{"compound": "Si2N2O", "space_group": "Cmc21", "system": "(010) surface, 11.0 Å film", "method": "MACE-MPA-0 (machine-learned potential)", "surface energy [J m⁻²]": 1.96}
{"compound": "trititanium aluminide", "space_group": "P63/mmc", "system": "(0001) facet, 9.2 Å thick layer", "method": "EAM (force field)", "surface energy [J m⁻²]": 1.25}
{"compound": "KMgNiO6I", "space_group": "P312", "system": "(11-20) facet, 5.2 Å thick layer", "method": "PBEsol", "surface energy [J m⁻²]": 0.60}
{"compound": "Nb", "space_group": "Im-3m", "system": "(110) surface, 11.7 Å film", "lab value": "Nb (Im-3m): mean surface energy 2.1 J/m² (high temperature, printed temperature unit doubtful)", "method": "PBE", "surface energy [J m⁻²]": 2.07}
{"compound": "titanium monocarbide", "space_group": "P63/mmc", "system": "(10-10) facet, 12.4 Å thick layer", "lab value": "TiC (Fm-3m): mean surface energy 1.19 J/m² (polycrystal)", "method": "PBEsol", "surface energy [J m⁻²]": 1.99}
{"compound": "ordered Mg0.4Hg0.4Zn0.2Te", "space_group": "Cm", "system": "(010) facet, 4.5 Å thick layer", "method": "PBEsol", "surface energy [J m⁻²]": 0.23}
{"compound": "Zr2Fe", "space_group": "I4/mcm", "system": "(101) surface, 8.3 Å film", "method": "LDA", "remark": "doubtful: it includes the strain energy of another functional's geometry", "surface energy [J m⁻²]": 2.08}
{"compound": "TiWSi4", "space_group": "F222", "system": "(110) facet, 6.0 Å thick layer", "method": "optB86b-vdW", "remark": "doubtful: it includes the strain energy of another functional's geometry", "surface energy [J m⁻²]": 2.69}